DFT results

crystal  space group  case  method  remark  result
Pb-Pd-Bi compound PbPd6Bi  Cmmm, orthorhombic  Cmmm configuration  HSE06  doubtful: it includes the strain energy of another functional's geometry  formation enthalpy -0.46 eV/atom
ordered Mg0.8Hg0.2Te  R-3m, rhombohedral  -  r²SCAN  -  mean density of states in a window of roughly ±0.2 eV centred on EF 0.169 states/eV per atom
Ta-Nb-Pt compound TaNbPt  P4/nmm, tetragonal  -  LDA  -  calculated energy band gap 0.00 eV
La-Y-Ag-Zn compound LaYAg3Zn  Cm, monoclinic  under biaxial strain of +1% in the (100) plane  r²SCAN  -  largest Zn–ligand distance in the first coordination shell 2.848 Å; lattice strain Δd/d0 of the (100) planes -1.174 %
ordered MgSe0.125Te0.875  Pmm2, orthorhombic  uniaxially strained by +3% along [010]  SCAN  -  mh* (harmonic average over directions) 0.481 mₑ; E(ε) − E(0) 3.348 meV/atom; uniaxial stress (+ tensile, − compressive) 1.106 GPa
CsHgN3O6  R3, rhombohedral  under biaxial strain of -4.5% in the (0001) plane, other dimensions fixed  WC  -  effective mass of electrons 0.65 mₑ
KYIn2Cl6  R3  +4.5% shear strain between [1-100] and [0001]  r²SCAN  -  calculated direct gap Eg,dir 4.085 eV
KV2Br6 (potassium vanadium bromide)  P-31m, trigonal  ferromagnetically ordered  LDA  -  mean density of states in a window of roughly ±0.4 eV centred on EF 0.718 states/eV per atom; spin polarization ratio near the Fermi energy 100 %; largest on-site spin moment 2.259 μB
spinel Ni2GeO4  -  uniaxially strained by +3% along [110]  HSE06  -  net magnetic moment μ 0.57 Bohr magnetons per atom
C6H23N3NiO7Se  P-1, triclinic  -  r2SCAN+rVV10  -  average volume per atom 8.1 Å³ per atom
ordered Al0.5Ga0.5N  P3m1, trigonal  uniaxially strained by +2.4% along [0001]  SCAN  -  mh* (harmonic average over directions) 0.576 mₑ; E(ε) − E(0) 7.346 meV/atom; uniaxial stress (+ tensile, − compressive) 9.139 GPa
Ca2NiN2  I4/mmm  -  PBEsol  doubtful: it relaxed to a cell whose proportions differ from the given one's by over 8%  net magnetic moment μ 0.00 Bohr magnetons per atom
cyclododecasulfur (S)  -  pressure: 4.5 GPa  rev-vdW-DF2  -  effective mass of electrons 0.42 mₑ
Pt-Al compound Pt7Al  Fm-3m, cubic  +3% axial strain along [111] at fixed cross-section  r²SCAN  -  average nearest-neighbour interatomic distance 2.771 Å; shortest Pt nearest-neighbour distance 2.771 Å; largest Pt–ligand distance in the first coordination shell 2.827 Å
double perovskite Ba2FeMoO6  -  -  mBEEF  -  formation enthalpy -2.57 eV/atom
C14H14Cl2N2OZn  P-1, triclinic  pressure: 2 GPa  HSE06+D3(BJ)  doubtful  mh* (harmonic average over directions) 1.704 mₑ